Crystal & System & Method & Result \\
\hline
polar orthorhombic HfO$_{2}$ (space group 29) with cation-site Sr at 3.12% and compensating O vacancies on 1.56% of the O sublattice & (001) film, ε$_{xx}$ = ε$_{yy}$ = -3%, single SQS cell (Hf$_{31}$SrO$_{63}$) & r2SCAN+rVV10 & average Bader charge of Sr 1.58 e; average Bader charge of Hf 2.71 e; average Bader charge of O -1.36 e \\
polar orthorhombic ZrO$_{2}$ (space group 29) with cation-site Sr at 3.12% and compensating O vacancies on 1.56% of the O sublattice & (111) film, ε$_{xx}$ = ε$_{yy}$ = -1%, single SQS cell (Zr$_{31}$SrO$_{63}$) & r2SCAN+rVV10 & average Bader charge of Sr 1.59 e; average Bader charge of Zr 2.68 e; average Bader charge of O -1.35 e \\